Computed values

Within HSE06-D3(BJ)//r²SCAN+rVV10 with a ωB97M-V cluster correction, the etch step (*O)3SiF + Cl(g) → (*O)2SiClF + *O• (Cl• breaking the Si-O back bond, from the Si side) on (101) face of low cristobalite (SiO2) bearing 4.9 F atoms per nm² (1.63 nm² cell) (remark: not checked against measurements; without the halogen atom's spin-orbit coupling) is found to have an adsorption energy before reaction (negative if bound) of -0.12 eV and a reaction energy (from the separated reactants to the product) of 1.13 eV.
Within CCSD(T)//ωB97X-D3(BJ), Be⁺ production in the gas phase through e⁻ + BeCl → Be⁺ + Cl + 2e⁻ (remark: not checked against measurements) is found to have a thermochemical threshold energy at 0 K of 13.14 eV.
Within r²SCAN, a C–H defect pair (C_O–H_i) in monoclinic hafnium dioxide (P21/c, monoclinic) (on the O site with 4 Hf neighbours at a mean 2.20 Å, net spin 1 μB at charge 0 and 0 μB at charge -1, in a metastable form at charge 0) (remark: one charge is never the lowest (negative U); such values missed their lab check) is found to have a relaxation energy (charge 0, from the geometry of charge -1) of 0.96 eV, a Huang Rhys factor (charge 0, from the geometry of charge -1) of 25, an effective phonon energy (charge 0, along the 0/-1 configuration coordinate) of 31 meV, a relaxation energy (charge -1, from the geometry of charge 0) of 1.01 eV, a Huang Rhys factor (charge -1, from the geometry of charge 0) of 25 and an effective phonon energy (charge -1, along the 0/-1 configuration coordinate) of 34 meV.
Within PBE0-D3(BJ)//ωB97X-D3(BJ), the gas-phase dissociative electron attachment e⁻ + HfCl3(OPh) → HfCl3⁻ + OPh (remark: not checked against measurements) is found to have a thermochemical threshold energy at 0 K of 3.28 eV.
An unsupported nanowire of diameter 1.09 nm with its axis along [110], made of tantalum metal (Im-3m, cubic) (24 atoms per repeat) was studied in RPBE on rescaled r²SCAN geometries (remark: not checked against measurements), where its excess energy over the bulk crystal (0 K) equals 1.061 eV/atom and its excess energy per nominal surface area (0 K) equals 2.51 J/m².
Within PBE0-D3(BJ)//ωB97X-D3(BJ), the reaction MnO2F(g) → MnOF(g) + O(g) (remark: not checked against measurements; a ground state's spin is unsure) is found to have a bond dissociation energy at 0 K of 3.33 eV.
Within r²SCAN+rVV10, a free-standing (-101) slab of monoclinic (P21/c) Hf0.5Zr0.5O2 with 8 cation layers (Hf and Zr in alternate planes, with 5 H2O taken up on each face per 35 Å² cell) (remark: not checked against measurements; some molecules are loosely bound and turn easily; sensitive to the arrangement of H; the k-mesh can miss a band edge) is found to have an electron affinity (from the bulk band edge, mean of both faces) of 2.01 eV.
Within HSE06, missing oxygen atom in amorphous In-Zn oxide with an In-to-Zn atomic ratio of 1:5 (mean over sites) (remark: a learned potential made the glass; probably too shallow; leaves out levels buried in the valence band, so may be too shallow; some of its traps are shallow in r2SCAN, and may ionise in a larger cell) is found to have a filled Kohn-Sham defect level relative to the conduction band minimum (charge 0) of -0.91 eV.